Calculated properties

crystal	symmetry	system	theory	remark	work function [eV]
hexagonal CrCo₃	P6₃/mmc	(0001) surface, 7.8 Å thick layer	DFT-r2SCAN	doubtful	5.06
tetragonal CaRuNiSi₂	I4̄m2	(100) surface, 5.9 Å thick layer	DFT-r2SCAN	-	4.22
TaNbSi	-	(110)-oriented slab, ~9 Å thick ({112} of the parent tetragonal lattice), outermost Ta replaced by Hf	DFT-r2SCAN	-	3.52
tetragonal MgSc₅Ir₄	P4/mmm	(110) surface, 6.6 Å thick layer	HISS	-	4.00
hexagonal Cr₄GeC₂As	P6̄m2	(112̄0) surface, 7.3 Å thick layer	DFT-r2SCAN	doubtful	4.65
orthorhombic WReS₄	Pmmn	freestanding sheet, 2L	HSEsol	doubtful	4.40
La₆AlSb₂	-	(101̄0)-oriented slab, roughly 7 angstroms thick, using the ordered phase's crystallographic axes, outermost lanthanum atoms replaced by neodymium	DFT-PBEsol	-	2.90
hexagonal Hf₆Si₂P	P6̄2m	(101̄0) surface, 18.6 Å thick layer	SOGGA	-	3.92